DFT results

MoNi (110) (No. 123), 11.1-Å-thick slab / PBEsol / surface energy γ: 2.82 J/m^2
InAlN2 (11-20) (No. 156), 10.0-Å-thick slab / PBE / surface energy γ: 1.29 J/m^2
In2Ga2AlSb5 (11-20) (No. 160), 4.5-Å-thick slab / BLYP (remark: doubtful: it includes the strain energy of another functional's geometry) / surface energy γ: 0.21 J/m^2
PtSTe (11-20) (No. 156), 5.8-Å-thick slab / PET-OMat-S (machine-learned potential) / surface energy γ: 0.68 J/m^2
monoclinic tungsten diphosphide (100), 11.1-Å-thick slab / PBEsol / surface energy γ: 1.79 J/m^2
roquesite (copper indium sulfide), (110) face, 7.9-Å-thick slab / PBE / surface energy γ: 0.39 J/m^2
LaAg2 (110) (No. 74), 4.0-Å-thick slab / SevenNet-0 (machine-learned potential) / surface energy γ: 0.91 J/m^2
TiNb3C2N2 (11-20) (No. 187), 6.1-Å-thick slab / WC (remark: doubtful: it includes the strain energy of another functional's geometry) / surface energy γ: 3.23 J/m^2
LaCo2Ge (11-20) (No. 166), 4.0-Å-thick slab / SevenNet-0 (machine-learned potential) / surface energy γ: 1.26 J/m^2
wurtzite aluminium phosphide (10-10) (No. 186), 6.7-Å-thick slab / MS2 (remark: doubtful: it includes the strain energy of another functional's geometry) / surface energy γ: 0.91 J/m^2
GaAlSe3 (010) (No. 8), 3.8-Å-thick slab / vdW-DF (remark: doubtful: it includes the strain energy of another functional's geometry) / surface energy γ: 0.23 J/m^2
GaAlPSb (R3m), (11-20) surface, 4.2 Å film / SevenNet-l3i5 (machine-learned potential) / surface energy γ: 0.41 J/m^2